Au_2 cluster on uncovered β-Si3N4(0001), lowest-energy geometry found, no chemical reaction with the support / PBEsol (remark: the same calculation in r2SCAN+rVV10 missed its lab check; the surface is metastable, as it has a lower form; the flat form isn't level) / binding energy per atom against isolated adatoms (positive if bound): 0.42 eV / energy to detach one atom as an isolated adatom: 0.84 eV
In_6/Ge(100)-p(2×2), clean, asymmetric dimers, lowest-energy geometry found, no chemical reaction with the support / rev-vdW-DF2 (remark: the same calculation in r2SCAN+rVV10 missed its lab check; the flat form isn't level) / binding energy per atom against isolated adatoms (positive if bound): 0.13 eV / energy to detach one atom as an isolated adatom: 0.15 eV / binding energy per atom against free atoms (positive if bound): 2.57 eV / energy to split into adsorbed clusters of 4 and 2 atoms: 0.13 eV / energy to split into adsorbed clusters of 3 and 3 atoms: 0.35 eV
Ru_n (n = 2) on bare rutile-phase TiO2(110), lowest-energy geometry found, no chemical reaction with the support / rev-vdW-DF2 (remark: the same calculation in r2SCAN+rVV10 missed its lab check; the intact adatom is only metastable; depends on the slab's thickness) / binding energy per atom against isolated adatoms (positive if bound): 0.97 eV / energy to detach one atom as an isolated adatom: 1.94 eV
Au2 cluster adsorbed on Si(111) with 1 ML H (H to top Si atom ratio of 1:1), lowest-energy isomer located, incl. any surface reaction / PBEsol (remark: the same calculation in r2SCAN+rVV10 missed its lab check; it reacts with the surface, and a lower structure may well be missing) / binding energy per atom against isolated adatoms (positive if bound): 0.95 eV